formula, symmetry, functional, wavelength (dip in reflectance) [nm], reflectance (dip in reflectance) [%]
Sr3Ir4Si4, I-43m, DFT-r2SCAN, 420, 30
cubic Laves phase CeNi2, -, DFT-r2SCAN, 460, 61
cubic Sc6Co7Al16, "Fm-3m, no. 225", DFT-r2SCAN, 540, 46
tetragonal HfCu2Ga2, "I4/mmm, no. 139", DFT-r2SCAN, 440, 37
MgCoB4, Pbam, DFT-r2SCAN, 420, 39
rhombohedral SrPd6Ga12, "R-3m, no. 166", DFT-r2SCAN, 740, 62
hexagonal BaLaPd4In2, "P-6m2, no. 187", DFT-r2SCAN, 470, 38
tetragonal CaPd2Ag, "P4/mmm, no. 123", DFT-r2SCAN, 480, 41
tetragonal ordered VW0.5Mo2.5, "I4/mmm, no. 139", DFT-r2SCAN, 390, 53
rhombohedral MgIn4GeSe8, "R3m, no. 160", r2SCAN+rVV10, 480, 27
tetragonal La2RhAu3Al4, "P-4m2, no. 115", DFT-r2SCAN, 570, 50
tetragonal SrMgZnSn2, "I-4m2, no. 119", DFT-r2SCAN, 400, 53
orthorhombic V4MoFe3, "Pmmm, no. 47", DFT-r2SCAN, 600, 54
tetragonal LiCu2P2, "I4/mmm, no. 139", DFT-r2SCAN, 740, 16
hexagonal Y4BiN3, "P63/mmc, no. 194", DFT-r2SCAN, 460, 17
hexagonal Ti2SbN, "P63/mmc, no. 194", DFT-r2SCAN, 510, 49
hexagonal ordered Hf0.5Zr0.5Ni2Ga, "P-6m2, no. 187", DFT-r2SCAN, 610, 39
tetragonal BaPdAuGa2, "P4/nmm, no. 129", DFT-r2SCAN, 720, 67
hexagonal LaZnSn, "P63/mmc, no. 194", DFT-r2SCAN, 500, 39
orthorhombic copper indium ditelluride, "Pmn21, no. 31", r2SCAN+rVV10, 550, 28
monoclinic La8IrPt2C, "P2/m, no. 10", DFT-r2SCAN, 410, 35
tetragonal NiZn3, "I4/mmm, no. 139", DFT-r2SCAN, 670, 47
tetragonal La2Rh4CuGa3, "P-4m2, no. 115", DFT-r2SCAN, 440, 50
tetragonal Sc5HfPd4, "P4/mmm, no. 123", DFT-r2SCAN, 400, 27